Compound	Symmetry	Case	Method	Result
monoclinic MgSnSi$_2$O$_6$	C2/c	(001) face, 10.3 Å thick	DFT-HSE06	⟨d$_{NN}$⟩ 1.686 Å; geometric slab thickness excluding atomic radii 9.740 Å; shortest interatomic contact 1.585 Å
tetragonal rubidium (Rb)	I4/mmm	(001) face, 16.0 Å thick	DFT-r2SCAN	⟨d$_{NN}$⟩ 4.982 Å; geometric slab thickness excluding atomic radii 13.96 Å; shortest interatomic contact 4.959 Å
orthorhombic WInO$_4$	Cmmm	(010) face, 7.0 Å thick	DFT-r2SCAN	⟨d$_{NN}$⟩ 1.996 Å; geometric slab thickness excluding atomic radii 6.410 Å; shortest interatomic contact 1.948 Å
tetragonal MgZr$_3$Co$_2$	P4/mmm	(101) face, 5.9 Å thick	DFT-PBEsol	⟨d$_{NN}$⟩ 2.540 Å; geometric slab thickness excluding atomic radii 4.615 Å; shortest interatomic contact 2.362 Å
tetragonal HfAg$_3$	P4/nmm	(100) face, 8.0 Å thick	DFT-r2SCAN	⟨d$_{NN}$⟩ 2.838 Å; geometric slab thickness excluding atomic radii 6.782 Å; shortest interatomic contact 2.760 Å
tetragonal Ag$_6$Al	I4/mmm	(101) face, 8.7 Å thick	DFT-r2SCAN	⟨d$_{NN}$⟩ 2.745 Å; geometric slab thickness excluding atomic radii 7.990 Å; shortest interatomic contact 2.621 Å
tetragonal Sr$_2$Zn$_3$As$_2$O$_2$	I4/mmm	(100) face, 8.1 Å thick	DFT-HSE06	⟨d$_{NN}$⟩ 2.326 Å; geometric slab thickness excluding atomic radii 6.458 Å; shortest interatomic contact 1.992 Å
tetragonal MgTi$_2$Ga$_2$	P4/mbm	(100) face, 3.5 Å thick	DFT-r2SCAN	⟨d$_{NN}$⟩ 2.670 Å; geometric slab thickness excluding atomic radii 2.353 Å; shortest interatomic contact 2.626 Å
orthorhombic ScTi$_3$	Cmcm	(001) face, 7.0 Å thick	DFT-r2SCAN	⟨d$_{NN}$⟩ 2.755 Å; geometric slab thickness excluding atomic radii 5.331 Å; shortest interatomic contact 2.626 Å
ordered Cs$_{0.6}$Rb$_{0.4}$I	-	(100)-oriented film, thickness ≈ 8 Å, indexed as {211} in the underlying cubic cell, Tl substituted for the outermost Cs	DFT-PBEsol	⟨d$_{NN}$⟩ 3.344 Å; out-of-plane distance between the outermost atoms 5.398 Å; shortest interatomic distance between a substituted site and the remainder of the film 3.232 Å
orthorhombic rubidium iodate (RbIO$_3$)	Pmn2$_1$	(110) face, 10.9 Å thick	DFT-HSE06	⟨d$_{NN}$⟩ 2.022 Å; geometric slab thickness excluding atomic radii 10.89 Å; shortest interatomic contact 1.784 Å
rhombohedral ordered InAs$_{0.4}$Sb$_{0.6}$	R$\bar{3}$m	(11$\bar{2}$0) face, 4.1 Å thick	DFT-PBEsol	⟨d$_{NN}$⟩ 2.682 Å; geometric slab thickness excluding atomic radii 3.590 Å; shortest interatomic contact 2.587 Å